According to SevenNet-l3i5 (machine-learned potential), Sc2AlGaN4 (Pm, no. 6) (remark: without LO-TO splitting) has a top zone-centre optical mode of 686 cm-1.